r²SCAN+rVV10 run on Ba4PSe2Br (P2/m) finished: Ba–P nearest-neighbor distance = 3.20 angstrom, Ba–Se nearest-neighbor distance = 3.23 angstrom, Ba–Br nearest-neighbor distance = 3.35 angstrom
HSE run on VCrLi2S4 (C2/m) finished: theoretical direct band gap = 1.67 eV
r²SCAN run on W2Y2O9 (P-1) finished: Y 4d electron count per atom (filled states) = 1.1, VBM-referenced center of mass of the occupied Y 4d partial DOS = -3.00 eV, W 5d electron count per atom (filled states) = 3.1, VBM-referenced center of mass of the occupied W 5d partial DOS = -4.31 eV, O 2p electron count per atom (filled states) = 4.8, VBM-referenced center of mass of the occupied O 2p partial DOS = -2.41 eV
r²SCAN run on Cr16SiC4 (C2/m) finished: Cr–C nearest-neighbor distance = 2.02 angstrom, Cr–Si nearest-neighbor distance = 2.47 angstrom
r²SCAN run on Al3Ga2ZnTa2 (P-4m2) finished: Ta 5d electron count per atom (filled states) = 4.5, centre of gravity of the occupied Ta 5d states with respect to the Fermi energy = -2.28 eV, Zn 3d electron count per atom (filled states) = 9.9, centre of gravity of the occupied Zn 3d states with respect to the Fermi energy = -7.59 eV, Ga 4s electron count per atom (filled states) = 1.0, centre of gravity of the occupied Ga 4s states with respect to the Fermi energy = -7.15 eV
HSE run on CuRb5Sb2 (R-3m) finished: theoretical bandgap energy = 1.39 eV
r²SCAN run on HfNbMo2 (Fm-3m) finished: CIELAB lightness L* = 76, CIE a* = 3, b* = 1, C*_ab = 3
r²SCAN+rVV10 run on La4C2Se (R-3m) finished: absorptive part ε_2 of the interband dielectric function averaged from 800 to 2500 nm = 8.4
r²SCAN+rVV10 run on C16H14Cl3N3O (P-1) finished: theoretical direct band gap = 2.30 eV
r²SCAN run on Al10Ru2Y (Cmcm) finished: K_0 = 124 GPa
r²SCAN run on InAl2N3 (Cc) finished: K_0 = 184 GPa
r²SCAN+rVV10 shifted to the HSE06 gap run on AgK2CsCl4 (Cmcm) finished: static index of refraction (electronic only) = 1.63, clamped-ion dielectric permittivity ε(∞) = 2.65, refractive index at 589 nm = 1.65, Δn (long-wavelength limit) = 0.021, optical birefringence at 589 nm = 0.024, V-number = 42
r²SCAN run on PaLa3Sr2N6 (C2/m) finished: mean atomic volume = 18.1 Å³ per atom
r²SCAN+rVV10 run on CaBa2Te2 (P4/mbm) finished: CIELAB lightness L* = 50, CIE a* = 12, b* = -1, C*_ab = 12
r²SCAN run on PtSrGe (P213) finished: unscreened free-carrier plasma energy ħω_p = 2.72 eV, lowest plasmon frequency = 12.15 eV, solar absorptivity of the opaque material = 50 %, T_lum (film thickness 10 nm) = 30 %, absorptive part ε_2 of the interband dielectric function averaged from 800 to 2500 nm = 23
r²SCAN run on Co2MnHf3 (P4/mmm) finished: stiffness coefficient c11 = 299 GPa, stiffness coefficient c12 = 87.9 GPa, stiffness coefficient c13 = 93.8 GPa, stiffness coefficient c33 = 274 GPa, stiffness coefficient c44 = 65.6 GPa, stiffness coefficient c66 = 72.1 GPa